We ran transition-state theory on HSE06-D3(BJ)//r2SCAN+rVV10 on the etch step (*O)2(*S)SiF + HCl(g) → (*O)(*S)SiClF + *OH (HCl breaking the Si-O back bond; S in place of one of the site's O neighbours) on hydroxylated α-cristobalite SiO2(101) with 4.9 single silanols per nm² (surface unit cell of 1.63 nm²) (remark: r2SCAN+rVV10 missed its lab check on barriers) and found that its log10 of the pseudo-first-order rate constant in s⁻¹ per free site, from the gas at 1 Torr and 25 °C is -18.6, its log10 of the pseudo-first-order rate constant in s⁻¹ per free site, from the gas at 1 Torr and 250 °C is -9.6, its log10 of the pseudo-first-order rate constant in s⁻¹ per free site, from the gas at 1 Torr and 600 °C is -4.8, its log10 of the rate constant (s⁻¹) from the adsorbed state at 25 °C is -13.9, its log10 of the rate constant (s⁻¹) from the adsorbed state at 250 °C is -2.8 and its log10 of the rate constant (s⁻¹) from the adsorbed state at 600 °C is 3.2.
We ran B2GP-PLYP-D3(BJ)//ωB97X-D3(BJ) on the appearance of Mn⁺ from gas-phase MnBr under electron impact (co-products: Br + 2 e⁻) (remark: not checked against measurements; includes a large, rough spin-orbit shift) and found that its thermochemical onset at 0 K is 10.21 eV.
When CH3CCH_ads → CH3CC_ads + H_ads on aluminum-terminated Al3Ta(110) is calculated with rev-vdW-DF2, the breaking C-H bond distance at the TS is 1.63 Å, the absolute value of the transition-state imaginary frequency, frozen slab is 661 1/cm, the net Bader charge of the adsorbate at the transition state is -2.24 e and the ΔE_ZPE‡ for the forward reaction is -0.17 eV.
We ran DFT-HSE06 on a substitutional Er impurity at the Hf site (Er_{Hf}) in HZO (HfZrO4) in Cmmm (remark: a lower state may be missing; a charge may not be stable; the carriers may be the host's own; the host's gap may be too narrow; not checked against measurements; 4f levels left out) and found that its (+/0) thermodynamic transition level above the valence band edge is 0.30 eV and its (+/0) thermodynamic transition level below the conduction band edge is 5.02 eV.
When Zn in place of one Si atom in the top plane of the Si-terminated Mo3Si(110) surface is calculated with BEEF-vdW on rescaled rev-vdW-DF2 geometries (remark: the same calculation in rev-vdW-DF2 missed its lab check on pure metals), the ΔE_sub (Zn from Zn(s), Si to Si(s)) is 1.01 eV and the energy of the impurity at this site relative to the same kind of site 3.2 Å deep (negative means more stable here) is -0.17 eV.
When V_O with added H near the a-SiO2/a-InGaZnO4 interface (0.8 Å into the a-InGaZnO4 from interface 1) is calculated with DFT-HSE06 (remark: one site in one model; shallow levels aren't counted; the passivant doesn't stay bonded at the defect; includes a wider rearrangement of the stack), the Fermi-level-independent charge state in the band gap of amorphous InGaZnO4 is 3 e.
We ran rev-vdW-DF2 on the reaction Mo(N(CH3)2)2* + O* → Mo(CH3NCH2)(N(CH3)2)* + OH* on Mo(110) (remark: this method missed its lab check) and found that its activation energy relative to the separately adsorbed reactants is 1.53 eV.
We ran RPBE on GaN in P63mc (wurtzite structure, in shear on (10-10) along [-12-10], other stresses relaxed) and found that its Cauchy shear stress at 21% shear strain is 17.0 GPa, its Cauchy shear stress at 24.5% shear strain is 18.1 GPa, its Cauchy shear stress at 28% shear strain is 18.6 GPa, its Cauchy shear stress at 31.5% shear strain is 18.4 GPa and its Cauchy shear stress at 35% shear strain is 17.1 GPa.
When the aqueous equilibrium [Ru(NH2OH)(H2O)5]³⁺ + NH2OH ⇌ [Ru(NH2OH)2(H2O)4]³⁺ + H2O (ligand, in any protonation state: hydroxylamine) is calculated with PBE0-D3(BJ)/SMD//B3LYP-D4 with no outer waters (remark: the same calculation in ωB97M-V/SMD missed its lab check; the method's mean absolute error on like measurements is 8.8 log units), the log10 of the stability constant at 25 °C is 9.9.
We ran ωB97M-V//ωB97X-D3(BJ) on the gas-phase dissociative electron attachment e⁻ + SiMe2I → SiMe2 + I⁻ (remark: not checked against measurements) and found that its thermochemical onset at 0 K is -0.77 eV.
We ran rev-vdW-DF2 on solid Ru(C5Me5)(C5H7N2) (C5H7N2 has SMILES Cc1cc(C)[n-]n1) (crystal of discrete molecules, P212121, 4 f.u. per primitive cell) (remark: this method missed its lab check on differences between like compounds; this functional's sublimation energies depend on the pseudopotentials) and found that its vibrationless sublimation energy Δ_subE at 0 K is 122.1 kJ/mol, its solid-to-gas enthalpy change at 298 K is 115.5 kJ/mol, its negative of the intermolecular contribution to the lattice energy (−U_inter) is 128.8 kJ/mol and its monomer relaxation energy E(optimized) − E(crystal geometry) is -6.8 kJ/mol.
When the gas-phase ion-pair formation e⁻ + ZrCl2(OMe) → ZrCl(OMe)⁺ + Cl⁻ + e⁻ is calculated with ωB97M-V//ωB97X-D3(BJ) (remark: not checked against measurements), the thermochemical onset at 0 K is 8.23 eV.
We ran HSE06 on r2SCAN geometries on an O atom (bonded to 1 In, 1 Ga and 1 Zn; 2.67 Å from the defect) at interstitial H (charge -1; as H on metal; nearest metals Zn at 1.7 Å, In at 1.9 Å, Ga at 2.9 Å, In at 3.1 Å and Ga at 3.5 Å) in InGaZnO4 quenched into the amorphous state at 270 K ps⁻¹ (remark: such values missed their lab check; a learned potential made the glass; usually not the lowest form at this charge; includes a lasting rearrangement of the glass; the sign means little, as η is near 1) and found that its ¹⁷O C_Q is 4.93 MHz.
We ran RPBE ΔSCF on r2SCAN+rVV10 geometries on a surface N atom (bonded to 5 Ti, and to Mo of the adsorbate; level with the adsorbate-free surface's top heavy atom) beside intact adsorbed MoF6 on clean (100)-oriented TiN surface (surface coverage 0.86 nm⁻²) (remark: its lab check passed, but had no case like this) and found that its N 1s core-level binding energy relative to E_F (calibrated against one experimental peak) is 397.29 eV and its ΔE_B(N 1s) relative to the substrate line is 0.07 eV.
We ran DFT-r2SCAN on fluorine incorporated in place of oxygen in an amorphous Ga-Zn-O network (Ga-to-Zn ratio of 1 to 1) (at an O site with original bond lengths of 1.83 and 1.88 Å (Ga–O) and 1.99 Å (Zn–O)) (remark: a learned potential made the glass; not checked against measurements; one site in one model; includes a lasting rearrangement of the glass) and found that its (+/−) thermodynamic transition level below the conduction band edge is -0.10 eV.
We ran a collision-limit estimate on PBE0-D3(BJ) on the gas-phase reaction GeH2(CO) → GeH2 + CO (remark: not checked against measurements) and found that its log10 of an upper bound on the high-pressure rate constant in s⁻¹ at 200 °C is 6.4, its log10 of an upper bound on the high-pressure rate constant in s⁻¹ at 300 °C is 8.1 and its log10 of an upper bound on the high-pressure rate constant in s⁻¹ at 400 °C is 9.3.
We ran ωB97M-V//PBE0-D3(BJ) on the gas-phase reaction InCl2(Me-amd) → InCl2 + Me-amd (Me-amd: N,N'-dimethylacetamidinato) (remark: not checked against measurements) and found that its bond dissociation energy at 298 K (as an enthalpy) is 341.6 kJ/mol, its reaction Gibbs free energy at 298 K and 1 bar is 288 kJ/mol, its reaction Gibbs free energy at 500 K and 1 bar is 249 kJ/mol and its reaction Gibbs free energy at 700 K and 1 bar is 209 kJ/mol.
When the intermediate in the aqueous cleavage of the Si-O bond of Si(OH)3-OSiH3 (a cluster model of SiO2) by NH3 (3 further explicit waters, etchant at 1 mol/L, associative path; at this point: adduct) is calculated with ωB97M-V/SMD//B3LYP-D4, the Si-O WBO (bond to leaving group) is 0.59, the IAO net charge q(Si) of the central atom is 1.85 e, the IAO atomic charge on the departing O atom is -1.04 e and the Si-N Wiberg bond order (new bond) is 0.40.
When Mg-substituted GaAs (F-43m, 3.12% Mg occupancy on the Ga site, 6.9×10²⁰ cm⁻³) (periodic neutral impurities, r2SCAN lattice of the undoped host, spin-orbit coupling neglected) is calculated with LAK on r2SCAN geometries (remark: not checked against measurements), the v_doped/v_undoped (band velocity at the Fermi surface, supercell folding corrected) is 0.96, the spectral weight of the unfolded band at the Fermi surface is 95 %, the Mg character of the band at the Fermi surface is 0.6 % and the pre-doping band weight on the replaced atom at E_F is 0.9 %.
When Si-terminated C54-TiSi2(111) with an adlayer of Ti atoms (1.36 nm² surface supercell) is calculated with RPBE//rev-vdW-DF2 (remark: not checked against measurements; the surface itself rearranges; lies above a mixture of thinner and denser layers in rev-vdW-DF2; the program warned about an electronic state; may be far too high, as forms that rebuild the surface were set aside), the integral formation energy per adsorbate at 5.9 nm⁻², Ti(s) reference is -0.12 eV.
When dissociative ionization of gaseous W(O)H2 into WH2 + O⁺ + 2 e⁻ by electron impact is calculated with r2SCAN-D4//ωB97X-D3(BJ) (remark: not checked against measurements), the thermochemical onset at 0 K is 21.35 eV.
We ran DD-PBE0 on HSE06 geometries on Au on Zn's site in wurtzite ZnO in P63mc (charge +2, spin 1/2, about Cs symmetry, nucleus: Zn with 4 O at 1.93 to 2.05 Å, 2.03 Å from the atom with the most spin) and found that its C_Q(⁶⁷Zn) is 26.9 MHz and its Voronoi spin population of the atom is -0.001 electrons.
We ran r2SCAN+rVV10//rev-vdW-DF2 on the conversion of adsorbed Ir(CH2CHCH2)3 and adsorbed hydrogen into adsorbed Ir(CH2CHCH2)2 and adsorbed CH3CHCH2 on Ir(111) (remark: this method puts whole depositions too far uphill) and found that its reaction energy relative to isolated adsorbed species, without coadsorbate interactions is -3.01 eV.
We ran rev-vdW-DF2 on solid Zr(C5H5)2(Me)Cl (molecular crystal in P21/c with Z = 4 in the primitive cell, ordered approximant of a disordered structure) and found that its D_calc is 1.705 g/cm3 and its length of the crystallographic unique axis is 11.754 Å.